With rev-vdW-DF2, we obtain for H abstraction from adsorbed BH2OC(CH3)(CHC(CH3)(O)), giving BHOC(CH3)(CHC(CH3)(O))* + H*, on Ru(0001) (remark: not checked against measurements) a ΔE_r (each adsorbed species calculated separately) of -0.18 eV.
With r²SCAN+rVV10//rev-vdW-DF2, we obtain for the reaction MoO2I2* + B* → MoO2I* + BI* on the Mo(321) surface (remark: this method puts whole depositions too far uphill) a ΔE_r (each adsorbed species calculated separately) of 1.46 eV.
With r²SCAN+rVV10, we obtain for the reaction O-SiH(NMe2)2* → O-SiH(NMeCH2)* + HNMe2 (hydrogen transfer between ligands; following O-H* + SiH(NMe2)3 → O-SiH(NMe2)2* + HNMe2; the grafted Si is bonded to one O of the surface) on α-cristobalite SiO2(101) with 4.9 Q3 silanols (single Si-OH) per nm² (in-plane supercell area 1.63 nm²) (remark: not checked against measurements; other bonds change too) a reaction energy to the separated products of 2.62 eV, an energy change of reaction up to the adsorbed products of 1.42 eV and a desorption energy of the gaseous product of 1.20 eV.